When a surface Ir atom (bonded to 9 Ir, and to O of the adsorbate; 1.2 Å below the adsorbate-free surface's top heavy atom) beside intact adsorbed acetone on Ir(111)-(2×2) with 0.25 ML of O in fcc sites (coverage 0.98 per nm²) is calculated with PBEsol ΔSCF on r2SCAN+rVV10 geometries, the Ir 4f7/2 BE (vs. EF, one-point calibration to experiment) is 60.54 eV and the Ir 4f7/2 chemical shift referenced to the substrate's own Ir 4f7/2 line is -0.27 eV.